Calculations on a (101̄1) slab of rhombohedral CoCu (R3̄m, No. 166) (thickness t = 4.3 Å) with EAM (force field) yield a specific surface energy of 1.88 J m⁻². Calculations on Ge_Ir⁰ in cubic Ca₃Ir₄Ge₄ (I4̄3m, No. 217) (33-site supercell) with PBEsol yield an electronic DOS in a window of about ±0.4 eV centered on the Fermi energy of 0.291 states/eV per atom. Calculations on V_Te⁰ (site 2 of 2) in monoclinic ordered CdSe₀.₅Te₀.₅ (Cm, No. 8) (32-site supercell, all Δμ = 0 relative to the elemental phases) with HSE06 (remark: doubtful: it includes the strain energy of another functional's geometry) yield an E_form of 2.62 eV. Calculations on B_O (next to 1 Al and 2 W) in orthorhombic WAlO₄ (Cmmm, No. 65) (doped with 6.25% boron) with r2SCAN+SOC (remark: doubtful: the cell isn't fully relaxed) yield an electronic DOS in a window of about ±0.4 eV centered on the Fermi energy of 0.128 states/eV per atom. Calculations on V_Ba⁰ (site 1 of 2) in hexagonal Ba₂IrO₆ (P6₃mc, No. 186) (54-site supercell, all Δμ = 0 relative to the elemental phases) with r2SCAN+SOC (remark: doubtful: it includes the strain energy of another functional's geometry) yield an E_form of 9.19 eV. With PBEsol, we obtain for Ge_Ni⁰ in hexagonal Y₂NiGe₃ (P6/mmm, No. 191) (24-site supercell) an electronic DOS in a window of about ±0.4 eV centered on the Fermi energy of 0.367 states/eV per atom. With HSE06, we obtain for the (001) surface of Nb4Ru5Ir (P-1) (12.2 Å film) a WF of 3.92 eV. Calculations on Ni_Si⁰ in trigonal Sc₃NiGa₃Si₂ (P31m, No. 157) (27-site supercell) with HSE06 yield an electronic DOS in a window of about ±0.4 eV centered on the Fermi energy of 0.293 states/eV per atom. Calculations on orthorhombic AgPt₃AlGa (Pmc2₁, No. 26) with PBEsol yield a theoretical bandgap energy of 0.00 eV. With PBEsol, we obtain for W_Ti in monoclinic TiNb₅ (C2/m, No. 12) (1 of 4 replaced) an energy of substitution of -0.19 eV. With PBEsol, we obtain for a (112̄0) slab of rhombohedral RhCo₃Pt (R3m, No. 160) (thickness t = 7.8 Å) a magnetization M of 1.22 μB per atom. With PBEsol, we obtain for S_As (site 1 of 2) in orthorhombic ordered InP₀.₅As₀.₂₅Sb₀.₂₅ (Amm2, No. 38) (doped with 12.5% sulfur) a theoretical electronic gap between occupied and empty levels of 0.000 eV. Calculations on P substituting for S (site 2 of 3) in NbW3S3Se5 (Pm) (1 in 6) with r2SCAN+rVV10 yield an energy of substitution of 1.84 eV. Calculations on trigonal Co₅Ag₃ (P3m1, No. 156) with PBEsol yield a formation enthalpy of 0.30 eV atom⁻¹. With EV93, we obtain for a (010) slab of monoclinic AuGaS₂ (Cc, No. 9) (thickness t = 12.6 Å) a theoretical bandgap energy of 2.01 eV. Calculations on Sb_Si (site 6 of 6) in monoclinic Si₈CGe₇ (Cm, No. 8) (1 of 24 replaced) with r2SCAN (remark: doubtful: a label or description may not fit the structure that was computed) yield a mean nearest-neighbor distance d_NN of the dopant site of 2.582 Å. With r2SCAN, we obtain for hexagonal Ti₆PtTe₂ (P6̄2m, No. 189) a formation enthalpy of -0.63 eV atom⁻¹. Calculations on tetragonal ordered TiIn₀.₅Ga₀.₅ (P4/mmm, No. 123) with r2SCAN yield a unit-cell edge length a of 2.896 Å and a c lattice constant of 8.194 Å. With HISS, we obtain for a (101) slab of tetragonal Fe₃Pt₂Ni (P4/mmm, No. 123) (thickness t = 10.3 Å) (remark: doubtful: it includes the strain energy of another functional's geometry) a specific surface energy of 1.83 J m⁻². With M08-HX, we obtain for HgSiO3 (R-3c) a theoretical bandgap energy of 6.15 eV. With LDA, we obtain for a nanosheet of trigonal PtSeTe (P3̄m1, No. 164) (1 ML) a WF of 5.17 eV. With r2SCAN, we obtain for Zr3CoAl3Sn2 (P-62m) a volume per atom of 19.0 Å^3/atom. Calculations on a (010) slab of monoclinic SrCa₅O₆ (C2/m, No. 12) (thickness t = 5.1 Å) with r2SCAN yield a specific surface energy of 1.92 J m⁻². With HSE06, we obtain for a (110) slab of tetragonal Sc₅Pd₄Zn (P4/mmm, No. 123) (thickness t = 6.9 Å) a WF of 3.65 eV. Calculations on a nanosheet of monoclinic BiIn₂SbTe₆ (Pm, No. 6) (1 ML) with rVV10 yield a theoretical bandgap energy of 0.28 eV. Calculations on tetragonal Nb₅O₂ (I4/mmm, No. 139) with MVS yield an electronic DOS in a window of about ±0.4 eV centered on the Fermi energy of 0.557 states/eV per atom. With r2SCAN, we obtain for the (11-20) surface of BiGaO3 (R-3) (7.8 Å film) a theoretical direct gap E_g,dir of 3.274 eV. With MGGAC, we obtain for Pb_Ru in rhombohedral Ba₂LaRuO₆ (R3̄, No. 148) (1 of 4 replaced) (remark: not the ground state) a total spin magnetic moment of the cell of 8.001 μ_B and a maximum local spin moment of 2.044 μ_B. With vdW-DF2, we obtain for Cu substituting for Au in Mg2RhAu (P4/mmm) (1 in 8) an electronic DOS in a window of about ±0.4 eV centered on the Fermi energy of 0.308 states/eV per atom. With r2SCAN, we obtain for a neutral Co-on-Fe antisite in FeCo3Pt4 (I4/mmm) (32-atom cell) an average nearest-neighbor outward relaxation at the defect site of -0.002 Å and a max. displacement of host atoms of 0.017 Å. With PET-MAD-S 1.6 (machine-learned potential), we obtain for a (110) slab of tetragonal SrLa₄Ag₅ (P4/mmm, No. 123) (thickness t = 8.0 Å) (remark: doubtful: the cells may differ in a second way, such as a distortion that only some of them made, so their differences needn't come from the stated change) a specific surface energy of 0.76 J m⁻². With r2SCAN, we obtain for Arᵢ⁰ in hexagonal Ti₁₀Al₃Sb₃ (P6̄2m, No. 189) (32-site supercell) a max. displacement of host atoms of 0.238 Å.